DFT results

compound  space group  system  method  calculated band gap Eg [eV]
GaAlSb2  P-4m2  P-4m2 atomic arrangement with 67% mixed pairs  r²SCANh  1.15